First-principles data

Task: estimate the PBEsol result for InGaBP3 [P6_3mc, hexagonal].
Answer: lowest optical phonon frequency at Γ (imaginary shown as negative) 39.35 cm^-1

Q: What does HSE06 give for Sr2CuZn [R3m, rhombohedral]?
A: The lowest optical phonon frequency at Γ (imaginary shown as negative) is 64.58 cm^-1.

Q: What does PET-OMat-S (machine-learned potential) give for BeAg2TiS4 [I-42m, tetragonal]?
A: The lowest optical phonon frequency at Γ (imaginary shown as negative) is 50.94 cm^-1.

Q: What does HSE06 give for WP [I4_1md, tetragonal]?
A: The lowest optical phonon frequency at Γ (imaginary shown as negative) is 118.2 cm^-1.

Q: What does r2SCAN give for Mg2LiAlSe4 [Cm]?
A: The lowest optical phonon frequency at Γ (imaginary shown as negative) is 53.75 cm^-1, the ε∞ (isotropic average) is 4.425 and the static refractive index n(0) averaged over directions is 2.103.

Task: estimate the PBEsol result for BaSnZnSb2 [Cmc2_1, orthorhombic].
Answer: lowest optical phonon frequency at Γ (imaginary shown as negative) 38.96 cm^-1

Task: estimate the r2SCAN+D3(BJ) result for MgTiF6 [Fm-3m, cubic].
Answer: lowest optical phonon frequency at Γ (imaginary shown as negative) -43.37 cm^-1, ε∞ (isotropic average) 2.141, static refractive index n(0) averaged over directions 1.463 and linear birefringence (e-ray index minus o-ray index) 0.000

Q: What does PBEsol give for full-Heusler Co2FeAl (-3.6% uniaxial strain along [001])?
A: The lowest optical phonon frequency at Γ (imaginary shown as negative) is 248.7 cm^-1.

Task: estimate the GAM result for Ag2GeTe2S [Cmc2_1, orthorhombic].
Answer: lowest optical phonon frequency at Γ (imaginary shown as negative) 19.80 cm^-1

Q: What does PET-OMAD-S (machine-learned potential) give for NaCaCdP [F-43m, cubic]?
A: The lowest optical phonon frequency at Γ (imaginary shown as negative) is 85.50 cm^-1.

Q: What does r2SCAN give for orthorhombic RuB2 (+1.5% shear strain between [001] and [100])?
A: The lowest optical phonon frequency at Γ (imaginary shown as negative) is 139.7 cm^-1.

Q: What does HISS give for CdRh2Al [Fm-3m, cubic]?
A: The lowest optical phonon frequency at Γ (imaginary shown as negative) is 194.0 cm^-1.

Q: What does r2SCAN give for BeZn2CdS4 [P-42m]?
A: The lowest optical phonon frequency at Γ (imaginary shown as negative) is 76.06 cm^-1, the ε∞ (isotropic average) is 5.361, the static refractive index n(0) averaged over directions is 2.315 and the linear birefringence (e-ray index minus o-ray index) is -0.022.

Q: What does PET-MAD-S 1.6 (machine-learned potential) give for Sr2Au [Pnnm, orthorhombic] (+1.2% biaxial strain in the (010) plane)?
A: The lowest optical phonon frequency at Γ (imaginary shown as negative) is 31.19 cm^-1.

Task: estimate the PBEsol result for HfTiCu [I4mm] (+1.5% uniaxial strain along [100]).
Answer: lowest optical phonon frequency at Γ (imaginary shown as negative) 138.4 cm^-1

Q: What does MACE-MPA-0 (machine-learned potential) give for ordered SnS0.6Se0.4 [Immm, orthorhombic]?
A: The lowest optical phonon frequency at Γ (imaginary shown as negative) is -83.38 cm^-1.

Task: estimate the PET-OMat-S (machine-learned potential) result for ordered WAl0.5Ga0.5S4 [Cm, monoclinic] (+6.75% shear strain between [010] and [100]).
Answer: lowest optical phonon frequency at Γ (imaginary shown as negative) 78.66 cm^-1

Q: What does PET-MAD-S 1.6 (machine-learned potential) give for In7As2Sb5 [R3m, rhombohedral] (+0.75% uniaxial strain along [11-20])?
A: The lowest optical phonon frequency at Γ (imaginary shown as negative) is 20.77 cm^-1.

Task: estimate the LDA result for Mg2ScSn [P4/mmm, tetragonal] (at 4 GPa).
Answer: lowest optical phonon frequency at Γ (imaginary shown as negative) 162.4 cm^-1

Task: estimate the PBEsol result for beta′-TiNi2Al.
Answer: lowest optical phonon frequency at Γ (imaginary shown as negative) 116.1 cm^-1

Task: estimate the PET-OMat-S (machine-learned potential) result for Ba2SrWO6 [Fm-3m, cubic] (on the lattice of Ba2CaWO6).
Answer: lowest optical phonon frequency at Γ (imaginary shown as negative) -145.6 cm^-1

Q: What does MACE-MPA-0 (machine-learned potential) give for LiBaScAs2 [I-4m2, tetragonal]?
A: The lowest optical phonon frequency at Γ (imaginary shown as negative) is 57.16 cm^-1.

Task: estimate the r2SCAN result for Zr2PdSb3 [P-4m2, tetragonal] (+1.5% biaxial strain in the (001) plane).
Answer: lowest optical phonon frequency at Γ (imaginary shown as negative) 56.70 cm^-1

Task: estimate the LDA result for Sr2Li2SiGe [P4mm].
Answer: lowest optical phonon frequency at Γ (imaginary shown as negative) 96.28 cm^-1